DFT results

r2SCAN+rVV10 gives PdNiGe [P4/nmm] an energy of formation of -0.46 eV/atom. PET-MAD-S 1.6 (machine-learned potential) gives Rb4I3BrF4 [Amm2] an energy of formation of -2.04 eV/atom. rev-vdW-DF2 predicts that monoclinic CsLiSnBr4Cl2 [C2] has an energy of formation of -1.40 eV/atom. revTPSS gives tetragonal LuSi2NbO8 [I-4m2] (remark: doubtful: it includes the strain energy of another functional's geometry) an energy of formation of -2.95 eV/atom. PET-MAD-S 1.6 (machine-learned potential) gives trigonal RaCd2P2 [P-3m1] an energy of formation of -0.62 eV/atom. WC predicts that tetragonal LaCoNiB2 [I-4m2] has an energy of formation of -0.46 eV/atom. MS0 predicts that orthorhombic AgCuIn2Bi2 [F222] has an energy of formation of 0.07 eV/atom. HSE06 gives trigonal NaCaLaBr6 [P3] an energy of formation of -2.13 eV/atom. r2SCAN gives orthorhombic K2NaBr3 [Immm] an energy of formation of -2.00 eV/atom. PBEsol predicts that Na4Ni5Pd [Cm] has an energy of formation of 0.39 eV/atom. PBEsol predicts that orthorhombic Si3Ge5 [Pmm2] has an energy of formation of 0.01 eV/atom. rVV10 predicts that LaMnSi [P4/nmm] has an energy of formation of -0.43 eV/atom.